Calculated properties

| Formula | Symmetry | Method | Result |
|---|---|---|---|
| OsPb2Na2O6 | C2/m, #12 | DFT-r2SCAN | Os–O nearest-neighbor distance 1.92 Å; Na–O nearest-neighbor distance 2.33 Å; Pb–O nearest-neighbor distance 2.38 Å |
| NiPo2 | P-3m1, #164 | r2SCAN+rVV10 | Ni–Po nearest-neighbor distance 2.66 Å |
| CdTlKSe2 | C2/m, #12 | r2SCAN+rVV10 | Cd–Se nearest-neighbor distance 2.66 Å; Tl–Se nearest-neighbor distance 3.02 Å; K–Se nearest-neighbor distance 3.28 Å |
| Ga2RhSr | Cmcm, #63 | DFT-r2SCAN | Rh–Ga nearest-neighbor distance 2.55 Å; Sr–Rh nearest-neighbor distance 3.02 Å |
| SrTiOsO6 | C2 | DFT-r2SCAN | Os–O nearest-neighbor distance 1.83 Å; Ti–O nearest-neighbor distance 1.85 Å; Sr–O nearest-neighbor distance 2.49 Å |
| MoWSe2S2 | P-6m2, #187 | r2SCAN+rVV10 | W–S nearest-neighbor distance 2.42 Å; Mo–Se nearest-neighbor distance 2.51 Å |
| Ga5Rh4Fe | P4/mmm, #123 | DFT-r2SCAN | Fe–Ga nearest-neighbor distance 2.57 Å; Rh–Ga nearest-neighbor distance 2.58 Å |
| Mg8Ga3Sn3 | P-1 | DFT-r2SCAN | Mg–Ga nearest-neighbor distance 2.91 Å; Mg–Sn nearest-neighbor distance 3.02 Å |
| PaInGe2O8 | I-4m2, #119 | DFT-r2SCAN | Ge–O nearest-neighbor distance 1.74 Å; In–O nearest-neighbor distance 2.20 Å; Pa–O nearest-neighbor distance 2.20 Å |
| FrCuPuS3 | Cmcm | r2SCAN+rVV10 | Cu–S nearest-neighbor distance 2.29 Å; Pu–S nearest-neighbor distance 2.69 Å; Fr–S nearest-neighbor distance 3.55 Å |
| CuZnS2O8 | P21/c, #14 | r2SCAN+U | S–O nearest-neighbor distance 1.46 Å; Cu–O nearest-neighbor distance 1.92 Å; Zn–O nearest-neighbor distance 2.00 Å |
| IrPdRbO6 | P312, #149 | DFT-r2SCAN | Ir–O nearest-neighbor distance 1.90 Å; Pd–O nearest-neighbor distance 1.98 Å; Rb–O nearest-neighbor distance 2.87 Å |
| Sr7H12At2 | P-6 | DFT-r2SCAN | Sr–H nearest-neighbor distance 2.40 Å; H–At nearest-neighbor distance 3.38 Å |
| SnSb3Se6 | P21/m | r2SCAN+rVV10 | Sb–Se nearest-neighbor distance 2.63 Å; Sn–Se nearest-neighbor distance 2.81 Å |
| AlZnZrHf | I-4m2, #119 | DFT-r2SCAN | Hf–Al nearest-neighbor distance 2.94 Å; Hf–Zn nearest-neighbor distance 2.94 Å; Zr–Zn nearest-neighbor distance 2.94 Å |
| W4Fe3 | P6/mmm | DFT-r2SCAN | Fe–Fe nearest-neighbor distance 2.38 Å; W–W nearest-neighbor distance 2.41 Å |